r2SCAN gives an O atom (neighbours Ga at 1.96 Å (which has 3 O), Ga at 2.04 Å (5 O), In at 2.16 Å (5 O), Zn at 2.32 Å (5 O), Zn at 2.47 Å (4 O); 2.73 Å from the defect) at an O vacancy holding one H (charge 0; as H on metal; the missing O was bonded to 3 In and 1 Zn; nearest metals Zn at 1.8 Å, In at 2.2 Å, In at 2.4 Å, In at 2.6 Å and Zn at 3.0 Å) in amorphous form of InGaZnO<sub>4</sub> (remark: not checked against measurements; a learned potential made the glass; it may ionize in a larger cell; this form is never the stable one in HSE06) an oxygen-17 isotropic hyperfine coupling (HFC) of -88.0 MHz, a smallest-magnitude ¹⁷O A-tensor principal component of -78.0 MHz, an intermediate-magnitude principal component of the oxygen-17 hyperfine interaction of -78.0 MHz and a ¹⁷O hyperfine tensor eigenvalue of greatest magnitude of -107 MHz. r2SCAN predicts that an O atom (neighbours Zn at 1.87 Å (which has 3 O), Zn at 1.94 Å (4 O), Zn at 2.03 Å (4 O), Zn at 2.04 Å (4 O); 2.04 Å from the defect) at an O vacancy holding one H (charge 0; as H on metal; the missing O was bonded to 4 Zn; nearest metals Zn at 1.9 Å, Zn at 2.1 Å, Zn at 2.1 Å, Zn at 2.7 Å and Zn at 3.3 Å) in a-InZnO (In:Zn = 1:3) (remark: not checked against measurements; a learned potential made the glass; the structure isn't a minimum in HSE06; it may ionize in a larger cell; this form is never the stable one in HSE06) has an oxygen-17 isotropic hyperfine coupling (HFC) of -32.1 MHz, a smallest-magnitude ¹⁷O A-tensor principal component of -24.9 MHz, an intermediate-magnitude principal component of the oxygen-17 hyperfine interaction of -25.1 MHz and a ¹⁷O hyperfine tensor eigenvalue of greatest magnitude of -46.5 MHz.